Crystal, Symmetry, Case, Functional, Bulk modulus B [GPa]
Y3InN4, Pm-3m, on the lattice of Sc3InN4, PET-MAD-S 1.6 (machine-learned potential), 344